r²SCAN gives orthorhombic Ni₄FeV (Cmmm, orthorhombic) (at the lattice parameters of VFePd₄) a N(E) within ~0.4 eV of E_F of 1.243 states/eV per atom, a degree of spin polarisation around E_F of 14.08 % and a largest local spin magnetic moment μ_spin of 3.374 μ_B. optPBE-vdW gives Ir5RhCo10 (C222) a N(E) within ~0.4 eV of E_F of 1.492 states/eV per atom, a degree of spin polarisation around E_F of -6.89 % and a largest local spin magnetic moment μ_spin of 1.235 μ_B. BEEF-vdW gives triclinic Au₃CuNi₂Pt₆Ir₄ (P1, triclinic) (external pressure of 1.5 GPa) a N(E) within ~0.4 eV of E_F of 1.235 states/eV per atom. HSE06 gives rhombohedral ordered Cd₀.₅Hg₀.₅Se (R3̄m, rhombohedral) a N(E) within ~0.4 eV of E_F of 0.313 states/eV per atom. BEEF-vdW gives orthorhombic CuCo₅Nb₆ (Immm, orthorhombic) a N(E) within ~0.4 eV of E_F of 0.903 states/eV per atom, a degree of spin polarisation around E_F of 9.19 % and a largest local spin magnetic moment μ_spin of 1.406 μ_B. r²SCAN gives trigonal ordered NbS₀.₅Se₀.₅Te (P3m1, trigonal) (P3m1 ordering, 8% unlike pairs) a N(E) within ~0.4 eV of E_F of 0.674 states/eV per atom. BLYP predicts that Mo2FePt9 (P4/mmm) (remark: doubtful) has a N(E) within ~0.4 eV of E_F of 1.094 states/eV per atom, a degree of spin polarisation around E_F of -36.52 % and a largest local spin magnetic moment μ_spin of 3.146 μ_B. GGA-PBEsol gives Co6PtGe4 (P3m1) a N(E) within ~0.4 eV of E_F of 1.078 states/eV per atom, a degree of spin polarisation around E_F of -35.97 % and a largest local spin magnetic moment μ_spin of 1.366 μ_B.